one adsorbed Zr atom on an Ru(0001) substrate by transition-state theory on r2SCAN+rVV10 (remark: this method missed its lab check on barriers; the program warned about an electronic state) → single-path hopping rate in the most favorable direction at 25 °C 460000 s⁻¹, single-path hopping rate in the most favorable direction at 100 °C 1e+07 s⁻¹, single-path hopping rate in the most favorable direction at 250 °C 3.6e+08 s⁻¹, single-path hopping rate in the most favorable direction at 400 °C 2.6e+09 s⁻¹
a single Pb adatom on Ta(110) by transition-state theory on PBEsol with r2SCAN+rVV10's prefactor (remark: the same calculation in r2SCAN+rVV10 missed its lab check on barriers; only a scale, as the barrier is under 3 kT) → single-path hopping rate in the most favorable direction at 400 °C 4.8e+10 s⁻¹
a single Cu adatom on Pt(111) under 3% of biaxial compression by transition-state theory on PBEsol with r2SCAN+rVV10's prefactor (remark: not checked against measurements) → single-path hopping rate in the most favorable direction at 25 °C 4.7e+09 s⁻¹, single-path hopping rate in the most favorable direction at 100 °C 1.6e+10 s⁻¹, single-path hopping rate in the most favorable direction at 250 °C 6.9e+10 s⁻¹
isolated Cu atom on a WSe₂ monolayer under 3% in-plane biaxial tensile strain by transition-state theory on r2SCAN+rVV10 (remark: this method missed its lab check on barriers) → single-path hopping rate in the most favorable direction at 25 °C 4.8e+07 s⁻¹, single-path hopping rate in the most favorable direction at 100 °C 4.9e+08 s⁻¹, single-path hopping rate in the most favorable direction at 250 °C 6.9e+09 s⁻¹, single-path hopping rate in the most favorable direction at 400 °C 3e+10 s⁻¹
a single Ta adatom on monolayer 1T-ZrS2 by transition-state theory on PBEsol with r2SCAN+rVV10's prefactor (remark: the same calculation in r2SCAN+rVV10 missed its lab check on barriers) → single-path hopping rate in the most favorable direction at 25 °C 2.3e-05 s⁻¹, single-path hopping rate in the most favorable direction at 100 °C 0.069 s⁻¹, single-path hopping rate in the most favorable direction at 250 °C 620 s⁻¹, single-path hopping rate in the most favorable direction at 400 °C 96000 s⁻¹
single Au atom adsorbed on the Cu(111) surface at a biaxial tensile strain of 3% by transition-state theory on r2SCAN+rVV10 (remark: not checked against measurements; only a scale, as the barrier is under 3 kT) → single-path hopping rate in the most favorable direction at 25 °C 6.7e+10 s⁻¹, single-path hopping rate in the most favorable direction at 100 °C 1.2e+11 s⁻¹, single-path hopping rate in the most favorable direction at 250 °C 2.3e+11 s⁻¹, single-path hopping rate in the most favorable direction at 400 °C 3.4e+11 s⁻¹
a single Fe adatom on TiN(111), with a full layer of O in the places of the next N by transition-state theory on RPBE with r2SCAN+rVV10's prefactor (remark: the same calculation in r2SCAN+rVV10 missed its lab check on barriers; an idealized termination) → single-path hopping rate in the most favorable direction at 25 °C 6600 s⁻¹, single-path hopping rate in the most favorable direction at 100 °C 400000 s⁻¹, single-path hopping rate in the most favorable direction at 250 °C 4.4e+07 s⁻¹, single-path hopping rate in the most favorable direction at 400 °C 5.9e+08 s⁻¹
a single Au adatom on Rh(111) by transition-state theory on PBEsol (remark: the same calculation in r2SCAN+rVV10 missed its lab check on barriers) → single-path hopping rate in the most favorable direction at 25 °C 5.2e+09 s⁻¹, single-path hopping rate in the most favorable direction at 100 °C 1.6e+10 s⁻¹, single-path hopping rate in the most favorable direction at 250 °C 5.4e+10 s⁻¹